Simulation summary

Task: estimate the r2SCAN meta-GGA result for Ta (Im-3m).
Answer: density of states within about 0.2 eV of the Fermi level 1.276 states/eV per atom, mean Fermi velocity 6.140 10⁵ m/s, Drude plasma energy (mean over directions) 8.871 eV and resistivity times mean free path, ρλ (mean over directions) 4.322 10⁻¹⁶ Ω m²
In the lab, Ta (Im-3m) shows a plasma energy of 6.2 eV.

Q: What does r2SCAN meta-GGA give for Mo4GeC2Sb (P-6m2) (at the lattice parameters of Nb4GeC2Sb)?
A: The mean distance to the nearest neighbour is 2.346 Å and the mean distance from the Mo site to its 3 nearest neighbours is 2.191 Å.